| Compound | Space group | Functional | Volume per atom [Å³ per atom] |
|---|---|---|---|
| monoclinic ScGa$_3$Al$_2$N$_6$ | Cm, monoclinic | PBEsol | 11.5 |